Computed values

| compound | system | functional | remark | result |
|---|---|---|---|---|
| bare GaSb(110) | etch step SF4(g) → F (on 1 Ga) + SF3 (on 1 Sb) (SF4 breaking its S-F bond), 1.58 nm² cell | HSE06-D3(BJ)//r2SCAN+rVV10 | not checked against measurements | relative energy of the product (separated reactants = 0) -0.62 eV |
| Si(110) capped by a monolayer of H, one on each topmost Si | etch step OH(g) → OH (on the site's own Si and its neighbour Si), with the surface's Si-Si parted (the first reaction of OH• near the Si-Si back bond of (*Si)(*SiH)2Si(OH)), cell area 1.25 nm² | r2SCAN+rVV10 | not checked against measurements | energy of reaction, separated reactants to product -2.11 eV |
| cyclo[CH(SiI3)CHCHCHCH]* + * → cyclo[CH(SiI2)CHCHCHCH]* + I* on CoSi2(110) (Co/Si-terminated) | - | r2SCAN+rVV10//rev-vdW-DF2 | not checked against measurements | surface reaction energy ΔE, each adsorbate in its own cell -1.71 eV |
| decomposition of surface-bound CH3CH2OH to surface-bound CH3CH2O and H on Mo(110) with 5.3 coadsorbed I atoms per nm² | A = 1.12 nm² | rev-vdW-DF2 | not checked against measurements; the layer rearranges into a higher form than its reference, and a lower one may exist | surface reaction energy ΔE, each adsorbate in its own cell -1.01 eV |
| the reaction CHCHCCHCHCHCCH* → CHCCHCHCHCCH* + CH* on Rh(100) | - | RPBE//rev-vdW-DF2 | not checked against measurements | surface reaction energy ΔE, each adsorbate in its own cell -0.52 eV |
| Y2Si2O7 in non-crystalline form | reaction Y-O + NH3 → Y-NH2 + H-O of one molecule with one Y-O bond, site: one bond selected for low TS energy, length: 2.39 Å, attacked Y neighbours: 8 O, leaving O neighbours: 1 Si + 2 Y, angles to the bond at O: 92°, 112° | rev-vdW-DF2 on r2SCAN+rVV10 geometries | the same calculation in r2SCAN+rVV10 missed its lab check on reaction energies; a learned potential made the glass; other bonds change too; the search is unsure in glasses with a metal | ΔrE relative to the infinitely separated molecule and glass, negative if exoergic 0.27 eV |
| surface dissociation step CHOH* + * → HCO* + H* on Hf/N-terminated HfN(100) | - | optB88-vdW//rev-vdW-DF2 | not checked against measurements | surface reaction energy ΔE, each adsorbate in its own cell -1.47 eV |
| hydroxylated rutile SnO2(110) with terminal OH at 4.7 nm⁻² and bridging OH at 4.7 nm⁻² | reaction O-H* + SnEt4 → O-SnEt3* + C2H6 (first ligand exchange), surface supercell of 1.29 nm² | HSE06-D3(BJ)//r2SCAN+rVV10 | not checked against measurements; other bonds change too; sensitive to the slab's thickness | E_rxn (separated products vs. separated reactants) -1.29 eV; E(adsorbed products) − E(separated reactants), before desorption -1.54 eV; energy required to desorb the gaseous product 0.25 eV |
| hydroxylated α-Al2O3(0001) surface (15.3 bridging OH nm⁻²) | reaction O-H* + O-AlMe2* → (O)2AlMe* + CH4 (later ligand exchange; following O-H* + AlMe3 → O-AlMe2* + CH4; the grafted Al is bonded to one O and one OH of the surface), surface supercell of 1.37 nm² | HSE06-D3(BJ)//r2SCAN+rVV10 | not checked against measurements | reaction energy including product desorption, at the best site found -1.55 eV |
| ZrSiO4 in non-crystalline form | reaction Si-O + NH3 → Si-NH2 + H-O of one molecule with one Si-O bond, scission of a representative 1.64 Å bond, with 4 O around the attacked silicon and 2 Si subtending 120° at the leaving oxygen | rev-vdW-DF2 on r2SCAN+rVV10 geometries | the same calculation in r2SCAN+rVV10 missed its lab check on reaction energies; a learned potential made the glass; other bonds change too; the search is unsure in glasses with a metal | ΔrE relative to the infinitely separated molecule and glass, negative if exoergic 1.06 eV |
| surface dissociation step SiIOCH(CH3)2* + * → SiOCH(CH3)2* + I* on Si/Ti-terminated Ti5Si3(0001) | - | rev-vdW-DF2 | not checked against measurements; the program warned about an electronic state | surface reaction energy ΔE, each adsorbate in its own cell -0.82 eV |
| porous OSG (SiCOH) with CH3/Si = 2/3 (Si27C18O45H54 cell) | reaction Si-CH3 + HBr → Si-Br + CH4 of one molecule with one Si-CH3 bond, single site chosen for a low-energy transition state: bond length 1.84 Å, Si under attack with 3 O and 1 C neighbors, departing C with 3 H and 1 Si neighbors and angles to the bond of 111°, 111° and 112° | r2SCAN on r2SCAN+rVV10 geometries | the same calculation in r2SCAN+rVV10 missed its lab check on reaction energies; the glass is a bond-switching model | overall reaction energy from the separated molecule and glass to the reacted glass and gaseous by-product (negative if exothermic) -1.02 eV |
| otherwise clean InN(10-10) surface | reaction C2H5* → H* + C2H4(g) (β-hydride elimination; the group's β H atom goes to a surface N atom that is three or more bonds from its site) at two bonded surface atoms (In-C2H5 and N-H), surface supercell of 1.61 nm² | rev-vdW-DF2//r2SCAN+rVV10 | not checked against measurements | reaction energy to the separated products 0.36 eV; reaction energy ΔE before by-product desorption, products adsorbed -0.11 eV; energy required to desorb the gaseous product 0.48 eV |
| splitting of surface-bound SiHI2 into adsorbed SiI2 and one hydrogen adatom on the silicon-terminated (110) face of Mo3Si precovered with 14.8 nitrogen atoms per square nanometer | A = 1.35 nm² | r2SCAN+rVV10//rev-vdW-DF2 | not checked against measurements; the surface itself rearranges; the layer rearranges into a lower form than its reference; the layer has a lower arrangement that the search missed; may include a further rebuilding of the surface; the products may have a lower form, or attract | surface reaction energy ΔE, each adsorbate in its own cell 0.56 eV |
| the reaction Cu(P(CH3)3)(Cp)* → Cu(cyclo[CCHCHCHCH])(P(CH3)3)* + H* on Al/Cu-terminated η2-CuAl(001) (axes b < c < a) | - | rev-vdW-DF2 | this method puts whole depositions too far uphill | surface reaction energy ΔE, each adsorbate in its own cell -0.45 eV |
| bond-breaking step HCHO* → CH2* + O* on oxygen-precovered ruthenium (0001), 11.8 O nm⁻² | A = 1.02 nm² | RPBE//rev-vdW-DF2 | not checked against measurements | surface reaction energy ΔE, each adsorbate in its own cell 0.05 eV |
| (0001) face of β-Si3N4 bearing 6.0 NH2 and 6.0 NH per 100 Å² | reaction N-H* + N-Sn(NMe2)3* → (N)2Sn(NMe2)2* + HNMe2 (later ligand exchange; following N-H* + Sn(NMe2)4 → N-Sn(NMe2)3* + HNMe2; the grafted Sn is bonded to one NH of the surface), simulation cell of area 1.50 nm² | r2SCAN+rVV10 | not checked against measurements; may be largely strain | reaction energy to the separated products 0.59 eV; ΔEr to the adsorbed state, before desorption 0.23 eV; ΔE_des (gaseous product) 0.36 eV |
| otherwise clean adatom-terminated Ge(111)(2×2) | reaction CH3* + H* → CH4(g) (recombinative desorption) at an adatom and the nearest rest atom (Ge-CH3 and Sn-H), surface supercell of 1.66 nm² | r2SCAN+rVV10 | not checked against measurements | reaction energy to the separated products -0.15 eV; reaction energy ΔE before by-product desorption, products adsorbed -0.24 eV; energy required to desorb the gaseous product 0.08 eV |
| the reaction SiN(CH3)2* + H* → HN(CH3)2* + Si* on Sc/Si-terminated ScSi(010) (axes c < a < b) | - | optB88-vdW//rev-vdW-DF2 | not checked against measurements | surface reaction energy ΔE, each adsorbate in its own cell -0.03 eV |
| the reaction AlH2(CH2CHCH2)* → AlH(CH2CHCH2)* + H* on Al-terminated NiAl(100) | - | rev-vdW-DF2 | this method puts whole depositions too far uphill | surface reaction energy ΔE, each adsorbate in its own cell -0.05 eV |
| SiF2(a) → SiF(a) + F(a) on the Pt(111) facet | - | RPBE//rev-vdW-DF2 | not checked against measurements | surface reaction energy ΔE, each adsorbate in its own cell 1.71 eV |
| SiO2 (amorphous, Si:OH = 6:1, model formula Si36O75H6) | reaction Si-O + CH3OH → Si-OCH3 + H-O of one molecule with one Si-O bond, scission of a representative 1.62 Å bond, with 4 O around the attacked silicon and 2 Si subtending 128° at the leaving oxygen | PBE0-D3(BJ) on r2SCAN+rVV10 geometries | the same calculation in r2SCAN+rVV10 missed its lab check on reaction energies; the glass is a bond-switching model | ΔrE relative to the infinitely separated molecule and glass, negative if exoergic 0.71 eV |
| splitting of surface-bound Si3H8 into adsorbed SiH3SiHSiH3 and one hydrogen adatom on the silicon-terminated (10-12) face of TaSi2 precovered with 6.5 iodine atoms per square nanometer | A = 1.53 nm² | RPBE//rev-vdW-DF2 | not checked against measurements; the surface itself rearranges; an adsorbed state may be short-lived; it may split as it lands; the layer rearranges into a higher form than its reference, and a lower one may exist; an adsorbate has partly split; the search may have missed a lower arrangement of the layer | surface reaction energy ΔE, each adsorbate in its own cell 2.05 eV |
| reaction Al(CH3CH(CH2)CH3)2* → Al(CH3CH(CH2)CH3)* + CH3CH(CH2)CH3* on Al/Cu-terminated θ-CuAl2(101) | - | r2SCAN+rVV10//rev-vdW-DF2 | this method puts whole depositions too far uphill | surface reaction energy ΔE, each adsorbate in its own cell -0.21 eV |
| the reaction CH3OH* → CH3* + OH* on Al/Ru-terminated RuAl(110) | - | r2SCAN+rVV10//rev-vdW-DF2 | not checked against measurements; the slab's lower magnetic state isn't used | surface reaction energy ΔE, each adsorbate in its own cell -1.15 eV |
| CH3CH(CH3)O(a) → CH3C(CH3)O(a) + H(a) on the Co(0001) facet | - | r2SCAN+rVV10//rev-vdW-DF2 | not checked against measurements | surface reaction energy ΔE, each adsorbate in its own cell 0.34 eV |
| Ta(CH3O)5(NH3)* dissociation into Ta(CH3O)5* + NH3* on the nitrogen-terminated (10-11) surface of ε-TaN | - | rev-vdW-DF2 | this method puts whole depositions too far uphill | surface reaction energy ΔE, each adsorbate in its own cell -1.29 eV |
| CH3CHCHC* → CH2CHCHC* + H* on Si-terminated HfSi(210) (b < c < a) | - | r2SCAN+rVV10//rev-vdW-DF2 | not checked against measurements | surface reaction energy ΔE, each adsorbate in its own cell 0.32 eV |
| CH3OH* → CH3* + OH* step on the Si-terminated ZrSi2(021) slab (bulk axes ordered c < a < b) | - | rev-vdW-DF2 | not checked against measurements | surface reaction energy ΔE, each adsorbate in its own cell -2.25 eV |
| the reaction CHCHCCHCCH* + O* → CHCHCCHCC* + OH* on Ir(100) | - | optB88-vdW//rev-vdW-DF2 | not checked against measurements | surface reaction energy ΔE, each adsorbate in its own cell 0.21 eV |
| organosilicate glass (SiCOH) with CH3/Si = 1/3 (Si30C10O55H30 model) | reaction Si-CH3 + H2S → Si-SH + CH4 of one molecule with one Si-CH3 bond, representative scissile bond of 1.84 Å, attacked Si center bearing 3 O and 1 C, departing C bearing 3 H and 1 Si, angled 110°, 111° and 111° from that bond | rev-vdW-DF2 on r2SCAN+rVV10 geometries | the same calculation in r2SCAN+rVV10 missed its lab check on reaction energies; the glass is a bond-switching model | overall reaction energy from the separated molecule and glass to the reacted glass and gaseous by-product (negative if exothermic) -0.57 eV |
| reaction Si3H8* → SiH3SiHSiH3* + H* on Si-terminated MnP-type RhSi(011) (axes b < a < c) precovered with 8.8 Cl per nm² | A = 1.58 nm² | optB88-vdW//rev-vdW-DF2 | not checked against measurements; an adsorbed state may be short-lived | surface reaction energy ΔE, each adsorbate in its own cell -1.13 eV |